Simulation summary

elementary step SiH4* → SiH3* + H* on the Si termination of tetragonal WSi2(112) at 6.4 nm⁻² Br precoverage, 1.24 nm² cell; harmonic transition-state theory on rev-vdW-DF2 (remark: this method missed its lab check on clean surfaces' barriers; the surface itself rearranges; the layer has a lower arrangement that the search missed); log10 k_fwd (s⁻¹) at 200 °C: 2.7; log10 k_fwd (s⁻¹) at 300 °C: 4.2; log10 k_fwd (s⁻¹) at 400 °C: 5.2
Br loss from SiH3Br* to give SiH3* and Br* on the Si-terminated (210) facet of HfSi (axis convention b < c < a); harmonic transition-state theory on rev-vdW-DF2 (remark: this method missed its lab check on barriers; it probably has a faster way to split); log10 k_fwd (s⁻¹) at 200 °C: 7.9; log10 k_fwd (s⁻¹) at 300 °C: 8.7; log10 k_fwd (s⁻¹) at 400 °C: 9.3; common logarithm of the rate constant of the back reaction in s⁻¹ per site, at 300 °C and unit coverages: 5.7; log10 of the reaction probability per incident gas molecule at 300 °C: 0.0
decomposition of adsorbed cyclo[C(CO)CCHCHCH] to adsorbed cyclo[CCCHCHCH] and adsorbed CO on Pt(111); harmonic transition-state theory on optB88-vdW//rev-vdW-DF2 (remark: the same calculation in rev-vdW-DF2 missed its lab check on barriers); log10 k_fwd (s⁻¹) at 200 °C: 4.0; log10 k_fwd (s⁻¹) at 300 °C: 5.8; log10 k_fwd (s⁻¹) at 400 °C: 7.0; common logarithm of the rate constant of the back reaction in s⁻¹ per site, at 300 °C and unit coverages: 5.3
the reaction SiBr2* → SiBr* + Br* on Si-terminated NbSi2(10-12) precovered with 15.6 Si per nm², 1.53 nm² cell; harmonic transition-state theory on rev-vdW-DF2 (remark: this method missed its lab check on clean surfaces' barriers; the surface itself rearranges; an adsorbed state may be short-lived; the layer has a lower arrangement that the search missed; the layer is metastable); log10 k_fwd (s⁻¹) at 200 °C: 9.1; log10 k_fwd (s⁻¹) at 300 °C: 9.7; log10 k_fwd (s⁻¹) at 400 °C: 10.2
the reaction Ru(C2H5)Cp(CO)2* → Ru(C2H5)Cp(CO)* + CO* on Ru(0001) precovered with 7.5 CO per nm², 1.59 nm² cell; harmonic transition-state theory on r2SCAN+rVV10//rev-vdW-DF2 (remark: the same calculation in rev-vdW-DF2 missed its lab check on clean surfaces' barriers; may be too fast, as any rise to the separated fragments isn't counted); log10 k_fwd (s⁻¹) at 200 °C: 9.8; log10 k_fwd (s⁻¹) at 300 °C: 10.4; log10 k_fwd (s⁻¹) at 400 °C: 10.8; decadic logarithm of the reactive sticking coefficient at 300 °C in the absence of blocking by the layer: 0.0
SiHCl3* → SiCl3* + H* on CoSi2(111), Si-terminated, 3.6 CO nm⁻² precoverage, 1.12 nm² cell; harmonic transition-state theory on rev-vdW-DF2 (remark: this method missed its lab check on clean surfaces' barriers; may be too fast, as any rise to the separated fragments isn't counted); log10 k_fwd (s⁻¹) at 200 °C: 3.7; log10 k_fwd (s⁻¹) at 300 °C: 5.2; log10 k_fwd (s⁻¹) at 400 °C: 6.3; decadic logarithm of the reactive sticking coefficient at 300 °C in the absence of blocking by the layer: -7.1
reaction SiH3N(CH3)2* → N(CH3)2* + SiH3* on Si-terminated Mo3Si(110) precovered with 3.7 N(CH3)2 per nm², 1.35 nm² cell; harmonic transition-state theory on RPBE//rev-vdW-DF2 (remark: the layer rearranges into a higher form than its reference, and a lower one may exist; the search may have missed a lower arrangement of the layer; may be too fast, as any rise to the separated fragments isn't counted); log10 k_fwd (s⁻¹) at 200 °C: -8.4; log10 k_fwd (s⁻¹) at 300 °C: -4.9; log10 k_fwd (s⁻¹) at 400 °C: -2.4
H2O2(ads) → OOH(ads) + H(ads) on Mo(110) at an O precoverage of 10.7 nm⁻², 1.12 nm² cell; harmonic transition-state theory on r2SCAN+rVV10//rev-vdW-DF2 (remark: the same calculation in rev-vdW-DF2 missed its lab check on clean surfaces' barriers; an adsorbed state may be short-lived; the layer has a lower arrangement that the search missed; only an estimate, as no saddle converged); log10 k_fwd (s⁻¹) at 200 °C: 4.3; log10 k_fwd (s⁻¹) at 300 °C: 5.7; log10 k_fwd (s⁻¹) at 400 °C: 6.7
the reaction (CH3)3CNH2* → CH3C(CH2)(CH3)NH2* + H* on Ir(111) precovered with 2.9 PF3 per nm², 1.03 nm² cell; harmonic transition-state theory on RPBE//rev-vdW-DF2 (remark: may be too fast, as any rise to the separated fragments isn't counted); log10 k_fwd (s⁻¹) at 200 °C: 0.9; log10 k_fwd (s⁻¹) at 300 °C: 2.9; log10 k_fwd (s⁻¹) at 400 °C: 4.3
splitting of Ni(CH3)Cl* into NiCl* and CH3* on the Ni2Al3(10-11) surface with aluminum as the outermost layer; harmonic transition-state theory on rev-vdW-DF2 (remark: this method missed its lab check on barriers; the saddle has no imaginary mode on a rigid slab); log10 k_fwd (s⁻¹) at 200 °C: 9.9; log10 k_fwd (s⁻¹) at 300 °C: 10.4; log10 k_fwd (s⁻¹) at 400 °C: 10.7; common logarithm of the rate constant of the back reaction in s⁻¹ per site, at 300 °C and unit coverages: 6.9
reaction Ru(acac)2(CO)2* → Ru(CH3C(O)CC(CH3)O)(acac)(CO)2* + H* on Al-terminated RuAl(100), acac: acetylacetonate; harmonic transition-state theory on r2SCAN+rVV10//rev-vdW-DF2 (remark: the same calculation in rev-vdW-DF2 missed its lab check on barriers; the barrier may be far too high, as the path may not begin at the reactant's lowest pose); log10 k_fwd (s⁻¹) at 200 °C: -1.2; log10 k_fwd (s⁻¹) at 300 °C: 1.1; log10 k_fwd (s⁻¹) at 400 °C: 2.7
reaction TaH3(NH3)Cp2* → TaH3Cp2* + NH3* on N-terminated ε-TaN(10-11); harmonic transition-state theory on r2SCAN+rVV10//rev-vdW-DF2 (remark: the same calculation in rev-vdW-DF2 missed its lab check on barriers; an adsorbate's ring lies on the surface, and has nearly left its metal); log10 k_fwd (s⁻¹) at 200 °C: 6.5; log10 k_fwd (s⁻¹) at 300 °C: 7.7; log10 k_fwd (s⁻¹) at 400 °C: 8.5; common logarithm of the rate constant of the back reaction in s⁻¹ per site, at 300 °C and unit coverages: -8.3
reaction Ni(EtCp)2* → Ni(cyclo[C(CHCH3)CHCHCHCH])(EtCp)* + H* on Ni/Si-terminated NiSi(111) precovered with 1.3 (EtCp) per nm², 1.54 nm² cell; harmonic transition-state theory on optB88-vdW//rev-vdW-DF2 (remark: the same calculation in rev-vdW-DF2 missed its lab check on clean surfaces' barriers); log10 k_fwd (s⁻¹) at 200 °C: 6.3; log10 k_fwd (s⁻¹) at 300 °C: 7.6; log10 k_fwd (s⁻¹) at 400 °C: 8.6; common logarithm of the rate constant of the back reaction in s⁻¹ per site, at 300 °C and unit coverages: -2.6
reaction ZrCp2Cl2* → Zr(cyclo[CCHCHCHCH])CpCl2* + H* on Si-terminated ZrSi2(021) (axes c < a < b); harmonic transition-state theory on optB88-vdW//rev-vdW-DF2 (remark: the same calculation in rev-vdW-DF2 missed its lab check on barriers; the barrier may be far too high, as the path may not begin at the reactant's lowest pose); log10 k_fwd (s⁻¹) at 200 °C: 1.4; log10 k_fwd (s⁻¹) at 300 °C: 3.3; log10 k_fwd (s⁻¹) at 400 °C: 4.7; common logarithm of the rate constant of the back reaction in s⁻¹ per site, at 300 °C and unit coverages: -4.9; log10 of the reaction probability per incident gas molecule at 300 °C: -4.7
the reaction SiI4* → SiI3* + I* on Si-terminated Mo5Si3(110); harmonic transition-state theory on RPBE//rev-vdW-DF2 (remark: the barrier may be too low, as DFT didn't follow the whole path; it probably has a faster way to split); log10 k_fwd (s⁻¹) at 200 °C: 9.0; log10 k_fwd (s⁻¹) at 300 °C: 9.7; log10 k_fwd (s⁻¹) at 400 °C: 10.1; common logarithm of the rate constant of the back reaction in s⁻¹ per site, at 300 °C and unit coverages: 6.1; log10 of the reaction probability per incident gas molecule at 300 °C: -1.7
reaction Si2Cl6* → 2 SiCl3* on Si-terminated tetragonal MoSi2(112) precovered with 2.4 (CH3)3CN per nm², 1.65 nm² cell; harmonic transition-state theory on RPBE//rev-vdW-DF2 (remark: only an estimate, as no saddle converged; may be too fast, as any rise to the separated fragments isn't counted; the reactant is unbound in this method, so this means little); log10 k_fwd (s⁻¹) at 200 °C: -10.1; log10 k_fwd (s⁻¹) at 300 °C: -5.8; log10 k_fwd (s⁻¹) at 400 °C: -2.8